{"compound": "a-In–Ga–Zn–O with cation ratio In:Ga:Zn = 1:3:6", "system": "O atom (bonded to 1 Ga and 2 Zn; 4.00 Å from the defect) at interstitial H (charge +1; as a hydroxyl; nearest metals Zn at 2.4 Å, Zn at 2.4 Å, Zn at 2.5 Å, Ga at 2.6 Å and Zn at 2.6 Å)", "method": "r2SCAN", "remark": "not checked against measurements; a learned potential made the glass; without the cell's charged background, about 0.2 eV higher per unit of positive charge; with the core hole its sign may differ", "O 1s binding energy shift in the initial-state approximation, relative to the O mean in the pristine film [eV]": -0.38, "O 1s binding energy shift without final-state effects, relative to the same atom in the absence of the defect [eV]": -0.18}
{"compound": "reaction CH3C(CH2)CH2* → tmm* + H* on Al/Ru-terminated RuAl(110)", "system": "tmm: trimethylenemethane", "method": "r²SCAN+rVV10//rev-vdW-DF2", "remark": "not checked against measurements; the slab's lower magnetic state isn't used", "reaction energy with each species adsorbed separately [eV]": -0.21}